Calculated properties

HfNbSi (Ima2) by r2SCAN -> E_f -0.72 eV/atom
InSbSe (Pm) by LDA -> atomic volume 31.8 Å³/atom
ScSeCl (Pmmn) by AK13 -> electron effective mass 1.39 mₑ
Mg3ZnO4 (magnesium zinc oxide) (Pm-3m), +2% (001) biaxial strain by rigid-ion Morse (force field) -> atomic volume 9.7 Å³/atom
CuHg2GaTe4 (copper mercury gallium telluride) (I-42m) by PBEsol -> atomic volume 30.4 Å³/atom
HfNbBN (R3m), with the lattice vectors of HfNbCN by PBEsol+DMFT -> largest lasting magnetic moment of any d shell in the paramagnetic regime 0.000 μ_B, max. instantaneous d moment 1.654 μ_B, quasiparticle mass enhancement 1.039
intermetallic Ni2AuZn (Cmmm) by LDA (remark: doubtful) -> mean carrier speed at the Fermi energy 3.517 10⁵ m/s
intermetallic VNi2Zn (P4/mmm) by PET-OMat-S (machine-learned potential) -> E_f -0.23 eV/atom